- bixbyite In2O3, silver incorporated on the indium sublattice (Ag_{In}), charge +1, spin 1/2, on the In site with 6 O at a mean 2.18 Å, about Ci symmetry, nucleus: Ag with 6 O at 2.04 to 2.24 Å, part of the defect and with the most spin: HSE06 (remark: transition-metal guests' couplings missed their lab check; the orbital term is left out, and may be large) (A∥ − A_iso)/2 for ¹⁰⁷Ag -20.6 MHz